CoVO4 in Cmcm by r2SCAN+U -> volumetric mass density 4.52 g/cm³, signed distance to the hull of all other phases (positive above) 38 meV/atom
NbTeI in C2/m by r2SCAN+D4 -> volumetric mass density 6.49 g/cm³, signed distance to the hull of all other phases (positive above) 10 meV/atom, density of states at the Fermi energy 0.33 per eV per atom
YIn3S6 in P21/m by DFT-r2SCAN -> volumetric mass density 4.78 g/cm³, signed distance to the hull of all other phases (positive above) 34 meV/atom, cohesive energy 4.05 eV atom⁻¹; vs experimental value: YIn3S6 (orthorhombic, Pbam): density 4.38 g/cm³ (directly measured density)
Au13Ga2 in P31m by DFT-r2SCAN -> volumetric mass density 17.24 g/cm³, cohesive energy 3.37 eV atom⁻¹, density of states at the Fermi energy 0.29 per eV per atom
Al8C3N4 in Cm by DFT-r2SCAN -> volumetric mass density 3.13 g/cm³, signed distance to the hull of all other phases (positive above) 49 meV/atom, cohesive energy 5.64 eV atom⁻¹; vs experimental value: Al8C3N4 (R-3m): density 3.05 g/cm³
NaErPd6O8 in Pm-3 by DFT-r2SCAN -> volumetric mass density 8.38 g/cm³, signed distance to the hull of all other phases (positive above) -30 meV/atom
Cs2SiSb2 in Pccn by r2SCAN+rVV10 -> volumetric mass density 4.33 g/cm³, cohesive energy 2.84 eV atom⁻¹
Ag2CuGaS4 in I-42m by DFT-r2SCAN -> volumetric mass density 4.82 g/cm³, signed distance to the hull of all other phases (positive above) 74 meV/atom, cohesive energy 3.38 eV atom⁻¹, density of states at the Fermi energy 0.71 per eV per atom
V2B5 in R-3m, non-spin-polarized by DFT-r2SCAN -> volumetric mass density 4.74 g/cm³, cohesive energy 6.30 eV atom⁻¹, density of states at the Fermi energy 0.351 per eV per atom
Ni2CuAl in Fm-3m by DFT-r2SCAN -> volumetric mass density 7.67 g/cm³, signed distance to the hull of all other phases (positive above) 24 meV/atom, cohesive energy 4.56 eV atom⁻¹, density of states at the Fermi energy 0.52 per eV per atom
copper aluminum ditelluride in Pca2_1 by r2SCAN+rVV10 -> volumetric mass density 5.14 g/cm³, signed distance to the hull of all other phases (positive above) 76 meV/atom, cohesive energy 3.54 eV atom⁻¹; vs experimental value: CuAlTe2 (chalcopyrite, I-42d): density 5.47 g/cm³ (298 K)
PdPt3Pb4 in P6_3/mmc by DFT-r2SCAN -> volumetric mass density 14.19 g/cm³, signed distance to the hull of all other phases (positive above) 0 meV/atom, cohesive energy 4.36 eV atom⁻¹, density of states at the Fermi energy 0.45 per eV per atom
NaLi2Ti8Ga9 in P4/nmm by r2SCAN+rVV10 -> volumetric mass density 5.18 g/cm³, signed distance to the hull of all other phases (positive above) 19 meV/atom, cohesive energy 4.01 eV atom⁻¹, density of states at the Fermi energy 0.52 per eV per atom
CsSnTe2 in I4/mcm by r2SCAN+rVV10 -> volumetric mass density 5.38 g/cm³, signed distance to the hull of all other phases (positive above) 45 meV/atom, cohesive energy 3.00 eV atom⁻¹, density of states at the Fermi energy 0.31 per eV per atom
MoZnGa2 in I4/mmm by DFT-r2SCAN -> volumetric mass density 8.57 g/cm³, signed distance to the hull of all other phases (positive above) 2 meV/atom, cohesive energy 3.35 eV atom⁻¹, density of states at the Fermi energy 0.09 per eV per atom
Y2Hf2Pb2C3 in P-3m1, non-spin-polarized by DFT-r2SCAN -> volumetric mass density 9.81 g/cm³, cohesive energy 6.16 eV atom⁻¹, density of states at the Fermi energy 0.286 per eV per atom
Sc8Ag4Ga3Sn in Pm-3m by DFT-PBEsol -> volumetric mass density 6.01 g/cm³, signed distance to the hull of all other phases (positive above) 23 meV/atom, density of states at the Fermi energy 0.87 per eV per atom
magnesite (magnesium carbonate) by DFT-r2SCAN -> volumetric mass density 3.02 g/cm³, signed distance to the hull of all other phases (positive above) -150 meV/atom, cohesive energy 5.78 eV atom⁻¹; vs experimental value: density 3.04 g/cm³ (magnesite, synthetic), cohesive energy 2707.7 kJ/mol (enthalpy of atomisation at 298 K)
Bi2O3 in P23 by DFT-r2SCAN -> volumetric mass density 8.66 g/cm³, cohesive energy 3.85 eV atom⁻¹; vs experimental value: Bi2O3 (P21/c): cohesive energy 3.61 eV per atom (heats of formation); Bi2O3 (α (bismite), P21/c): density 9.371 g/cm³ (X-ray)
CaAu2ZrO4 in P2/c by DFT-r2SCAN -> volumetric mass density 7.88 g/cm³, cohesive energy 5.48 eV atom⁻¹
AgMg6ScS8 in Fm-3m by DFT-r2SCAN -> volumetric mass density 3.18 g/cm³, signed distance to the hull of all other phases (positive above) 21 meV/atom, cohesive energy 4.14 eV atom⁻¹
Zn2NiO4 in Cmmm by DFT-r2SCAN -> volumetric mass density 5.99 g/cm³, signed distance to the hull of all other phases (positive above) 164 meV/atom, cohesive energy 3.89 eV atom⁻¹, density of states at the Fermi energy 0.26 per eV per atom
LaCoSi in P4/nmm by DFT-PBEsol -> volumetric mass density 6.55 g/cm³
FeNi3 in P6_3/mmc by DFT-r2SCAN -> volumetric mass density 8.89 g/cm³, signed distance to the hull of all other phases (positive above) 21 meV/atom, cohesive energy 4.76 eV atom⁻¹, density of states at the Fermi energy 0.65 per eV per atom
CoNi2 in Immm by DFT-r2SCAN -> volumetric mass density 9.26 g/cm³, signed distance to the hull of all other phases (positive above) 6 meV/atom, cohesive energy 4.66 eV atom⁻¹, density of states at the Fermi energy 0.74 per eV per atom
corundum-type Mg4Ta2O9 by DFT-r2SCAN -> volumetric mass density 6.20 g/cm³, signed distance to the hull of all other phases (positive above) -24 meV/atom, cohesive energy 6.32 eV atom⁻¹
H2Si2C2O in P-3m1 by r2SCAN+rVV10 -> volumetric mass density 2.43 g/cm³, signed distance to the hull of all other phases (positive above) 54 meV/atom, cohesive energy 5.48 eV atom⁻¹
LaGaF in R-3m by r2SCAN+rVV10 -> volumetric mass density 6.21 g/cm³, signed distance to the hull of all other phases (positive above) 46 meV/atom, cohesive energy 5.12 eV atom⁻¹
Sc4Nb4F27 in I4/mmm by DFT-r2SCAN -> volumetric mass density 3.31 g/cm³, signed distance to the hull of all other phases (positive above) 38 meV/atom, cohesive energy 5.53 eV atom⁻¹, density of states at the Fermi energy 0.05 per eV per atom
molybdenum monocarbide in Immm by DFT-r2SCAN -> volumetric mass density 8.56 g/cm³, signed distance to the hull of all other phases (positive above) 137 meV/atom, cohesive energy 6.64 eV atom⁻¹, density of states at the Fermi energy 0.30 per eV per atom; vs experimental value: MoC (hexagonal): density 8.8 g/cm³ (theoretical density, approximate)
Ni3SiO5 in C2/m by r2SCAN+U -> volumetric mass density 5.47 g/cm³, signed distance to the hull of all other phases (positive above) 50 meV/atom
Ta3V2BeSi3 in P6_3/mcm by DFT (LDA) -> volumetric mass density 10.28 g/cm³, signed distance to the hull of all other phases (positive above) 22 meV/atom, density of states at the Fermi energy 0.44 per eV per atom